the reaction AlBr3* → AlBr2* + Br* on Al-terminated γ-TiAl(110) was studied in rev-vdW-DF2, where its Al-Br distance in the transition state (breaking bond) equals 3.06 Å, its magnitude of the transition state's imaginary frequency (rigid slab) equals 46 cm-1, its net Bader charge on the adsorbate in the transition state equals -1.44 e and its zero-point correction to the forward barrier equals -0.01 eV.
splitting of chemisorbed Al(CH3)BrCl into adsorbed Al(CH3)Cl and a bromine adatom on Al-terminated Al3Ta(110) was studied in rev-vdW-DF2, where its Al-Br distance in the transition state (breaking bond) equals 4.94 Å, its magnitude of the transition state's imaginary frequency (rigid slab) equals 12 cm-1, its net Bader charge on the adsorbate in the transition state equals -1.06 e and its zero-point correction to the forward barrier equals -0.01 eV.
the dissociation of adsorbed Al(CH3)2Br into adsorbed Al(CH3)2 and Br on the Al/Sc-terminated Al3Sc(111) surface was studied in rev-vdW-DF2 (remark: the saddle is mainly another motion than the bond's breaking), where its Al-Br distance in the transition state (breaking bond) equals 2.61 Å, its magnitude of the transition state's imaginary frequency (rigid slab) equals 29 cm-1, its net Bader charge on the adsorbate in the transition state equals -0.31 e and its zero-point correction to the forward barrier equals -0.02 eV.
Within rev-vdW-DF2, AlHBr2* dissociation to AlHBr* + Br* at the (110) surface of molybdenum (remark: the saddle is mainly another motion than the bond's breaking) is found to have a Al-Br distance in the transition state (breaking bond) of 2.39 Å, a magnitude of the transition state's imaginary frequency (rigid slab) of 14 cm-1, a net Bader charge on the adsorbate in the transition state of -0.36 e and a zero-point correction to the forward barrier of -0.01 eV.